{"compound": "rock salt Ga0.75Sc0.25N with Gd on 2.08% of the cation sites", "system": "stress-free, one quasi-random Ga35Sc12GdN48 cell", "method": "r2SCAN+rVV10", "volume/cation [Å^3]": 20.02}
{"compound": "tetragonal P42/nmc ZrO2 with Fe substituting 18.8% of the cation sites and charge-compensating vacancies on 4.69% of the O sites", "system": "stress-free, one quasi-random Zr26Fe6O61 cell", "method": "r2SCAN+rVV10", "remark": "the tetragonal cell is distorted, and is tetragonal only on average; an electronic state is unsure", "volume/cation [Å^3]": 32.97, "net spin magnetic moment of the simulation cell, parallel initial spins [Bohr magnetons]": 30}
{"compound": "non-crystalline Al2O3 carrying 7.2 OH per nm² of surface", "system": "C atom (bonded to 3 H and N; C-N 1.48 Å; one of 7 alike) of intact adsorbed Mo(NMe2)4, coverage 0.90 per nm²", "method": "PBEsol ΔSCF on r2SCAN+rVV10 geometries", "remark": "its lab check passed, but had no case like this; one small patch, and a learned potential made the glass; the surface is metastable, as it has a lower form; at best metastable, as a reacted form is lower", "C 1s BE (vs. E_vac of the adsorbate-free surface, one-point calibration to experiment) [eV]": 290.59}
{"compound": "wurtzite GaN with Lu on 41.7% of the cation sites", "system": "stress-free, one quasi-random Ga28Lu20N48 cell", "method": "DFT (LDA)", "remark": "not checked against measurements", "lattice parameter a [Å]": 3.372, "unit-cell edge c [Å]": 5.234}